Calculated properties

With EAM (force field), we obtain for tetragonal PtPd3Ni4 (I4/mmm, #139) a modulus of rigidity (Hill average) of 53.13 GPa, a Hill Young's modulus EH of 144.3 GPa, an elastic modulus C11 of 214.5 GPa, an elastic modulus C12 of 141.3 GPa, an elastic modulus C13 of 154.1 GPa and an elastic modulus C33 of 201.6 GPa. Calculations on the (10-10) surface of hexagonal Y2Rh3Si (P63/mmc, #194) (4.7 Å thick) with optB88-vdW yield an electron work function of 3.42 eV.